Computed values

When monoclinic HfSeTe in Cm, No. 8 is calculated with r²SCAN (remark: doubtful: it includes the strain energy of another functional's geometry), the ΔHf is -1.3 eV per atom.
When monoclinic Hf2NbTe6 in C2/m, No. 12 is calculated with optB88-vdW, the ΔHf is -0.8 eV per atom.